{"compound": "Cl atom loss from gaseous IrOCl to form IrO", "method": "PBE0-D3(BJ)//ωB97X-D3(BJ)", "remark": "not checked against measurements; a ground state's spin is unsure", "bond dissociation energy at 0 K [eV]": 3.99}
{"compound": "the gas-phase dissociation GaMe(dmae) → GaMe + dmae", "system": "dmae: 2-dimethylaminoethoxo", "method": "r2SCAN-D4//ωB97X-D3(BJ)", "remark": "not checked against measurements", "bond dissociation energy at 0 K [eV]": 2.74}